{"compound": "HfTi2Cu3Ga3", "space_group": "Amm2, No. 38", "method": "r²SCAN", "electronic DOS in a window of about ±0.4 eV centered on the Fermi energy [states/eV per atom]": 0.470, "energy of mixing ΔE_mix (reference states: HfCuGa and TiCuGa, both in space group P-62m) [meV per atom]": 4.269}
{"compound": "CaPd2Ag4", "space_group": "I4/mmm, No. 139", "system": "neutral Ag-on-Pd antisite defect, simulation box of 28 atoms", "method": "LDA", "electronic DOS in a window of about ±0.4 eV centered on the Fermi energy [states/eV per atom]": 0.325}
{"compound": "Mg2Ir5GaB2", "space_group": "P4/mbm", "system": "Au substituting for Ir (4-fold site), 1 in 20", "method": "r²SCAN", "remark": "doubtful", "electronic DOS in a window of about ±0.4 eV centered on the Fermi energy [states/eV per atom]": 0.233}
{"compound": "Mn5Si", "space_group": "P-62m", "system": "neutral Mn vacancy (next to 10 Mn and 2 Si), 36-atom cell", "method": "HSE06", "electronic DOS in a window of about ±0.4 eV centered on the Fermi energy [states/eV per atom]": 0.545}